{"formula": "Pd₃AsSe", "sg": "C2/m", "case": "(0 0 1) face, slab thickness = 19.2 Å", "xc": "HSE06", "WF [eV]": 4.92}